DFT results

Crystal & Space group & Theory & Remark & Highest optical phonon frequency at Γ [cm⁻¹] \\
\hline
Cu$_{4}$Mg$_{4}$AsP$_{3}$ & P$\bar{4}$3m, cubic & MACE-MPA-0 (machine-learned potential) & without LO-TO splitting & 340 \\